Computed values

crystal	space group	method	atomic volume [Å³ per atom]
monoclinic PtCuSbS₃	P2₁	r²SCAN	18.9